Simulation summary

Experimentally, unstrained ZnTe (F-43m) has a hole mass of 0.65 m_e (298 K). Within r2SCAN, hexagonal zinc telluride (P63mc, hexagonal) (-1.5% biaxial strain in the (11-20) plane) is found to have a directionally averaged hole effective mass (harmonic mean) of 0.306 m0, an E_strain of 4.056 meV/atom and a mean biaxial stress (tension positive) of -1.482 GPa.
GdY2Ag3In3 (Amm2, orthorhombic) was studied in r2SCAN, where its total magnetic moment per atom equals 0.80 μB/atom.
Cd2Hg4S5Se (P3m1, trigonal) was studied in TASK, where its computed direct band gap equals 0.799 eV.
Within PBEsol+D3, BaSr4SnS6 (C2/m, monoclinic) (remark: doubtful: it includes the strain energy of another functional's geometry) is found to have a ΔEf of -2.10 eV per atom.
Rb2GeBr2I2 (I4/mmm, tetragonal) was studied in HSE06, where its bulk modulus B equals 15 GPa.
FrRbK2Cl4 (P2/m, monoclinic) (on the lattice of CsRbK2Cl4) was studied in HSE06, where its threshold energy for strong absorption (10 per micrometer) equals 7.030 eV, its spectral reflectance at 589 nm equals 4.796 %, its refractive index n (λ = 589 nm) equals 1.561, its imaginary refractive index (589 nm) equals 0.000, its refractive index n (λ = 193 nm) equals 1.816 and its imaginary refractive index (193 nm) equals 0.086.
Within rev-vdW-DF2, MoTi3S4Se4 (P3m1, trigonal) is found to have a crystallographic density Dx of 4.696 g cm⁻³, a mean NN distance of 2.473 Å, an a of 3.399 Å, a lattice constant c of 24.16 Å and an average distance from the Ti site to its 6 nearest neighbors of 2.497 Å.
Within PBEsol, Co2AlSi (Fm-3m, cubic) (no spin) is found to have an average DOS within approximately ±0.4 eV of the Fermi level of 0.765 states/eV per atom and a ΔE vs. the FM-initialized calculation of 31.16 meV per Co atom.
Within r2SCAN, WCu7 (I4/mmm) is found to have an average DOS within approximately ±0.2 eV of the Fermi level of 0.369 states/eV per atom.
Within r²SCAN+D3(BJ), Zr2NbReS8 (Imm2) (-0.75% uniaxial strain along [001]) is found to have a longest Nb–neighbour distance in the first coordination sphere of 2.499 Å and an average lateral strain of 0.203 %.
CsSe3 (P-1, triclinic) (+1.6% uniaxial strain along [001]) was studied in PBE0, where its computed electronic band gap equals 2.47 eV.
Within PBEsol+D3(BJ), indium(II) sulfide (Pnnm, orthorhombic) (+1.5% uniaxial strain along [001], other dimensions held) (remark: doubtful: a control may not isolate what it is meant to, or may not be quite as described) is found to have a directionally averaged hole effective mass (harmonic mean) of 0.718 m0.